crystal	symmetry	system	method	result
Ga2Se5	C2/c	-	DFT (r2SCAN)	calculated density 4.74 g/cc; ΔE vs. competing phases 24 meV per atom; cohesive energy 3.10 eV per atom
BaRh2Si2	P2_1/c	-	DFT (r2SCAN)	G 44 GPa; Young's modulus E 116 GPa
La3BiSe6	Cmc21	-	DFT (r2SCAN)	calculated density 5.87 g/cc; ΔE vs. competing phases 42 meV per atom; cohesive energy 4.75 eV per atom
Sc6Ga2N	Fm-3m	-	DFT (r2SCAN)	G 48 GPa; Young's modulus E 120 GPa
Cu2Ga2SeS3	C2	temperature: 900, bands: hse06, carriers: holes, doping: 19	strained cells' levels (r2SCAN, without spin-orbit coupling)	valence-band deformation potential 1.7 eV
Ca4MgPb3	Im-3m	-	DFT (r2SCAN)	average volume per atom 29.9 Å^3/atom
Sc2TlC	P63/mmc	(10-12) surface	r2SCAN+rVV10	γ_surf 1.51 J/m^2
K2Cd3SnP4	Cm	(31-1) surface	DFT (r2SCAN)	γ_surf 0.36 J/m^2
Sc3AlN2	P63/mmc	-	DFT (r2SCAN)	average volume per atom 14.5 Å^3/atom
ordered Cu2Te2.5S0.5	Pmmn	-	DFT (r2SCAN)	calculated energy gap 0.00 eV
LiTi4N5	I4/m	-	r2SCAN, with independent particles	extinction coefficient k of the film at 365 nm 1.16; n_film(365 nm) 2.97
Zr6N5	C2/m	-	DFT (r2SCAN)	Fermi-surface variation of the superconducting energy gap Δ calculated with r2SCAN 42 %; clean-limit coherence length (r2SCAN) 82 nm; λ_L (clean limit) 65 nm; λ⟨ω²⟩ (r2SCAN) 932 meV²; Allen-Dynes logarithmic average frequency ω_ln calculated with the r2SCAN functional 30.6 meV
Mn2V3O8	P4_332	-	r2SCAN+U	enthalpy of formation -2.34 eV per atom
SrZnPF	P4/nmm	-	strained cells' levels (r2SCAN, without spin-orbit coupling)	valence-band deformation potential 3.3 eV
BeHCl	Cmc21	-	r2SCAN+rVV10	G 17 GPa; Young's modulus E 40 GPa
TlCa4O5	I4/m	-	r2SCAN+rVV10	calculated density 5.22 g/cc; ΔE vs. competing phases 47 meV per atom; cohesive energy 5.29 eV per atom; N(E_F) 0.08 per eV per atom